{"formula": "FeCo2Pd6", "sg": "C2/m", "xc": "r²SCAN", "avg. Bader charge (Fe) [e]": 0.69, "avg. Bader charge (Co) [e]": 0.34, "avg. Bader charge (Pd) [e]": -0.23}
{"formula": "NiRhPtZn", "sg": "I-4m2", "xc": "r²SCAN", "avg. Bader charge (Ni) [e]": 0.35, "avg. Bader charge (Rh) [e]": -0.23, "avg. Bader charge (Pt) [e]": -0.70, "avg. Bader charge (Zn) [e]": 0.57}
{"formula": "Ti3ZnCN", "sg": "P-3m1", "xc": "r²SCAN", "avg. Bader charge (Ti) [e]": 1.58, "avg. Bader charge (Zn) [e]": -0.91, "avg. Bader charge (C) [e]": -1.95, "avg. Bader charge (N) [e]": -1.88}
{"formula": "Hf4NiZn", "sg": "P4/mcc", "xc": "r²SCAN", "avg. Bader charge (Hf) [e]": 0.72, "avg. Bader charge (Ni) [e]": -1.62, "avg. Bader charge (Zn) [e]": -1.26}